DFT results

C40 TaGe$_{2}$ (structure optimized with r2SCAN) was studied in r2SCAN+SOC, where its ρ₀λ product along a (constant mean free path approximation) equals 16.7 ×10⁻¹⁶ Ω m², its product of bulk resistivity and electron mean free path for current along c, with constant mean free path equals 21.6 ×10⁻¹⁶ Ω m² and its resistivity-mean free path product ρλ in the constant-λ approximation (from the orientationally averaged conductivity) equals 18.0 ×10⁻¹⁶ Ω m².
The reaction FC6H4NH2 → C6H5FN* + H* (by C-H scission) on clean Cu(111) surface (0.88 nm² slab cell, gas phase at 10 Pa) was studied in transition-state theory on optB88-vdW//r2SCAN+rVV10 (remark: r2SCAN+rVV10 missed its lab check on sticking probabilities; assumes that the H is carried off), where its common logarithm of the net per-site reaction rate in s⁻¹ at 150 °C, competition from other reactions ignored equals -6.7, its common logarithm of the net per-site reaction rate in s⁻¹ at 250 °C, competition from other reactions ignored equals -5.6, its common logarithm of the net per-site reaction rate in s⁻¹ at 350 °C, competition from other reactions ignored equals -4.7 and its common logarithm of the net per-site reaction rate in s⁻¹ at 450 °C, competition from other reactions ignored equals -4.1.